Calculated properties

Formula  Symmetry  Theory  Remark  Mixing energy relative to Li₃H₃I₂ClBr₃ and Na₃H₃I₂ClBr₃ in the Cm structure [meV/atom]
NaLi₂H₃I₂ClBr₃  P1, #1  PET-OMat-S+D3(BJ) (machine-learned potential)  doubtful: the cell and its end members may not have kept one structure  0.376